First-principles data

r²SCAN gives Pt2AuMg3 (P4/mmm) (under 3 GPa) a density of states within about 0.2 eV of the Fermi level of 0.226 states/eV per atom. r²SCAN gives LiAu2ZnAl (P3m1) (at the lattice parameters of MgAu2ZnAl) a density of states within about 0.2 eV of the Fermi level of 0.339 states/eV per atom, a Drude plasma energy (mean over directions) of 7.025 eV, a Drude plasma energy (in the basal plane) of 6.559 eV, a Drude plasma energy (along c) of 7.874 eV, a resistivity times mean free path, ρλ (mean over directions) of 10.26 10⁻¹⁶ Ω m² and a resistivity times mean free path, ρλ (in the basal plane) of 11.94 10⁻¹⁶ Ω m². MS-B86bl predicts that CuGaSn (F-43m) (at the lattice parameters of NiGaSn) has a density of states within about 0.2 eV of the Fermi level of 0.311 states/eV per atom and a mean Fermi velocity of 11.61 10⁵ m/s. r²SCAN gives Al5N2PSbAs (Cm) (remark: doubtful: it relaxed to a cell whose proportions differ from the given one's by over 8%) a density of states within about 0.2 eV of the Fermi level of 0.075 states/eV per atom.